DFT results

* AlNiScN [P4/nmm, No. 129], (100) surface, 6.6 Å thin film: PBEsol+DMFT largest local d moment surviving at long times in the paramagnet 0.155 μB, highest instantaneous on-site magnetic moment of the d electrons 0.965 μB, mass enhancement factor 1.317
* Zn5Au6Mg [C2/m, No. 12], neutral missing Zn atom (site 1 of 3), 24 atoms per supercell, pure elements as reference: PET-OMat-S (machine-learned potential) ΔEf 0.55 eV
* Rh2UGe2 [P4/nmm, No. 129], (100) surface, 6.2 Å thin film: rVV10 (remark: not the ground state) theoretical bandgap 0.00 eV; vs experiment: bulk Rh2UGe2 (phase not stated): band gap = 0 eV (a metal, no gap)
* TaNbMo2C2 [P3m1], Sc substituting for Ta, 1 in 4: LDA electronic DOS in a window of about ±0.4 eV centered on the Fermi energy 0.406 states/eV per atom
* Pb4HgSe4Te [I4mm, No. 107]: PET-OMAD-S (machine-learned potential) V/N 28.5 Å^3/atom
* W2BiAgO8 [C2/m, No. 12], neutral interstitial W, 24 atoms per supercell, pure elements as reference: vdW-DF2 (remark: doubtful: it includes the strain energy of another functional's geometry) ΔEf 3.81 eV
* HgTl4S2 [P-1], (100) surface, 3.9 Å film: PBEsol electron affinity χ 3.43 eV
* BiAu2Y2 [P4/mbm, No. 127]: PET-OMat-S (machine-learned potential) formation energy per atom -0.83 eV atom⁻¹
* HfGa2CdO6 [P-3m1, No. 164]: r2SCAN average electron effective mass 0.31 m0
* InAuLu [P31m, No. 157]: optB88-vdW electronic DOS in a window of about ±0.4 eV centered on the Fermi energy 0.345 states/eV per atom
* SnHf2GeO8 [Pmmm, No. 47], neutral missing Ge atom, calculated in a cell of 48 atoms: PBEsol M_tot per cell 3.926 μB, largest local spin magnetic moment μ_spin 0.534 μB
* Bi2Te2S [C2/m, No. 12]: SevenNet-l3i5+D3(BJ) (machine-learned potential) K0 34 GPa
* GaTiHfC [P-3m1, No. 164], Ge incorporated on the C sublattice (next to 6 Ti), substituted fraction x = 1/8: r2SCAN substitution energy E_sub 2.99 eV
* CoMn3Si [P2_13, No. 198]: r2SCAN (remark: doubtful) V/N 13.0 Å^3/atom
* Ga2Ti3Hf [Pmc2_1, No. 26]: LAK electronic DOS in a window of about ±0.4 eV centered on the Fermi energy 0.928 states/eV per atom
* TiZr2HfO8 [Imm2, No. 44], (100) surface, 10.1 Å thin film: PBEsol (remark: doubtful: a label or description may not fit the structure that was computed) theoretical bandgap 1.68 eV
* Al2Y3 [P4/mbm, No. 127], neutral missing Al atom, in the yttrium-rich limit, using a cell of 30 atoms: r2SCAN ΔEf 0.81 eV
* NbW2Mo [Fm-3m], (110) surface, 9.0 Å film: HSE06 electron work function 4.67 eV
* Ir2O2F3 [C2/c, No. 15], (110) surface, 8.7 Å thin film: r²SCAN+D3(BJ) specific surface energy 1.91 J/m2
* Pb2MgS2Se [P3m1, No. 156], neutral missing Pb atom (next to 3 S and 3 Se), 24 atoms per supercell, pure elements as reference: r²SCAN+rVV10 ΔEf 2.68 eV
* Zr5FePt2 [Pbam]: PBEsol electronic DOS in a window of about ±0.4 eV centered on the Fermi energy 1.001 states/eV per atom, arithmetic mean of the Voigt and Reuss shear moduli 24.29 GPa, aggregate Young's modulus Y (VRH) 68.72 GPa, Poisson's ratio (Hill) 0.415, longitudinal sound velocity vl (polycrystalline) 4.129 km s⁻¹, polycrystalline transverse sound velocity 1.576 km s⁻¹
* Rb3KGe2I8 [Amm2, No. 38]: r2SCAN (remark: doubtful: the cell and its end members may not have kept one structure) energy relative to the composition-weighted average of Rb2GeI4 and K2GeI4 in their I4/mmm forms 0.556 meV per atom
* AuPd [C2/m, No. 12], Zn incorporated on the Au sublattice, substituted fraction x = 1/18: PBEsol electronic DOS in a window of about ±0.4 eV centered on the Fermi energy 0.868 states/eV per atom
* ZnPS3 [R-3, No. 148], two-dimensional crystal, 2 monolayers: HSE06+D3 mean nearest-neighbor separation 2.126 angstrom, vertical height h between the lowest and highest atoms 9.822 angstrom, avg. interlayer spacing 6.619 angstrom